Calculated properties

Task: estimate the HSEsol result for Ba2AgBi (space group Fm-3m).
Answer: net magnetization 0.00 μB/atom

Task: estimate the DFT (r2SCAN) result for Cs2SrO2 (space group Ibam).
Answer: net magnetization 0.00 μB/atom

Q: What does DFT (PBEsol) give for Cu21OTe16 (space group Pm)?
A: The net magnetization is 0.00 μB/atom.

Task: estimate the r²SCAN+rVV10 result for Te8S (space group C2).
Answer: net magnetization 0.00 μB/atom